Sn-substituted InGaZnO₄ (R3m, 25% of the Zn sublattice, 3.1×10²¹ cm⁻³), crystalline, Ga and Zn in distinct layers, ordered neutral dopants, lattice constants fixed at pristine r2SCAN values, SOC neglected by HSE06 on r²SCAN geometries (remark: not checked against measurements; the valence band edge is ill-defined) → computed mean energy of the Sn s level in the gap (above the valence band edge) 3.06 eV, computed bottom of the Sn s level in the gap (above the valence band edge) 2.87 eV, computed top of the Sn s level in the gap (above the valence band edge) 3.30 eV, filling of the Sn s level in the gap 100 %, share on Sn of the Sn s level in the gap 32 %